Fm-3m Pb(111) on Fm-3m PbS(100) / r²SCAN+rVV10 / smallest cross-interface atomic separation: 3.00 Å / potential step due to the interface dipole: 0.0811 eV
I4/mmm Pt2Si(100) on C2/m AlNbO4(001) / r²SCAN+rVV10 / smallest cross-interface atomic separation: 1.84 Å / potential step due to the interface dipole: 1.04 eV
TaO2(110) (P4_2/mnm)/Li3P(0001) (P6_3/mmc) / r²SCAN+rVV10 / smallest cross-interface atomic separation: 1.94 Å / potential step due to the interface dipole: 2.09 eV
Hf(0001) (P6_3/mmc)/SrN6(001) (Fddd) / r²SCAN+rVV10 / smallest cross-interface atomic separation: 2.04 Å / potential step due to the interface dipole: 0.195 eV